{"compound": "V_O near an interface of HfO2/SiO2/Si(001)", "system": "4.5 Å into the amorphous HfO2 from interface 2, the first interface of SiO2 with HfO2, total charge 0, reaction: the O vacancy + H2 → 2 H on its cations", "method": "HSE06 + transition-state theory with a kT/h prefactor", "remark": "one path at one site in one model; not checked against measurements", "log10 of the forward rate constant (s⁻¹) from the ZPE-corrected barrier at 125 °C": 9.7, "log10 of the forward rate constant (s⁻¹) from the ZPE-corrected barrier at 400 °C": 11.3, "log10(k_reverse [s⁻¹]) at 125 °C, incl. ZPE": -11.6, "log10(k_reverse [s⁻¹]) at 400 °C, incl. ZPE": -1.3}
{"compound": "unsaturated bond on a Si atom bonded to three other Si atoms, close to the interface of Si2N2O on Si(001)", "system": "Si side of interface 2, d = 1.0 Å", "method": "HISS", "remark": "one site in one model; the same calculation in HSE06 failed its lab check", "Et − Ev (+1/0), Si [eV]": 0.08, "Et − Ev (0/-1), Si [eV]": 1.26}
{"compound": "bare Ir(111)", "system": "surface Ir atom (bonded to H and 9 Ir; level with the adsorbate-free surface's top heavy atom) beside reacted HCHO (split into CHO (on Ir) and H (on Ir)), coverage 0.98 per nm²", "method": "PBEsol ΔSCF on r2SCAN+rVV10 geometries", "remark": "other products may be lower", "BE(Ir 4f7/2) relative to the Fermi edge with single-line experimental calibration [eV]": 60.52, "binding energy offset of the iridium 4f7/2 photoemission peak from the substrate's own peak [eV]": -0.29}
{"compound": "the gas-phase dissociative ionization e⁻ + ICN → CI + N⁺ + 2 e⁻", "system": "parent molecule: cyanogen iodide", "method": "ωB97M-V//ωB97X-D3(BJ)", "thermochemical onset at 0 K [eV]": 22.92}
{"compound": "atomic Cl adsorbed on α-quartz SiO2(0001) with 9.7 F per nm²", "system": "coverage 0.70 per nm²", "method": "rev-vdW-DF2//r2SCAN+rVV10", "remark": "not checked against measurements", "E_slab+ads − E_slab − E_ads,free [eV]": -0.14, "E_ads (vs. ½ Cl2) [eV]": 1.27}
{"compound": "F adatom defect in free-standing monolayer MoS2 (2H phase)", "method": "DFT-HSE06", "remark": "such sites, shapes and spins missed their lab check", "spin magnetic moment per supercell, charge state +1 [Bohr magnetons]": 0.0, "nearest-neighbor F–S distance in charge state +1 [Å]": 1.58, "Δz of F above the outermost atomic plane (q = +1) [Å]": 1.40, "net atomic charge of F from Bader analysis, charge state +1 [e]": -0.67, "spin magnetic moment per supercell, charge state 0 [Bohr magnetons]": 1, "nearest-neighbor F–S distance in charge state 0 [Å]": 1.80}
{"compound": "gaseous MoCl3I", "system": "name: trichloroiodomolybdenum", "method": "binary-encounter-Bethe (BEB) theory on Hartree-Fock orbitals with an ωB97M-V threshold", "remark": "not checked against measurements; its ionization threshold is unsure; Hartree-Fock's electronic state may differ from DFT's", "electron-impact total ionization cross section (TICS) at 10 eV [Å²]": 0.268, "electron-impact total ionization cross section (TICS) at 12 eV [Å²]": 0.884, "electron-impact total ionization cross section (TICS) at 15 eV [Å²]": 2.83, "electron-impact total ionization cross section (TICS) at 20 eV [Å²]": 7.33, "electron-impact total ionization cross section (TICS) at 30 eV [Å²]": 12.9, "electron-impact total ionization cross section (TICS) at 50 eV [Å²]": 17.1}
{"compound": "polar orthorhombic (Pca21) ZrO2 with Ga on 3.12% of the cation sites and F on 1.56% of the anion sites", "system": "stress-free, one quasi-random Zr31GaO63F cell, lowest unconstrained path found for polarization reversal in 32 formula units", "method": "HSE06 on r2SCAN+rVV10 geometries", "remark": "not checked against measurements", "polarization reversal barrier [meV per formula unit]": 32.7}